{"compound": "NbSbTi2", "space_group": "P4/mmm, tetragonal", "system": "(001) surface plane", "method": "DFT-PBEsol", "E_surf [J/m^2]": 1.49}
{"compound": "AgBiPd3", "space_group": "Cm, monoclinic", "system": "(20-1) surface plane", "method": "r²SCAN+rVV10", "E_surf [J/m^2]": 1.29}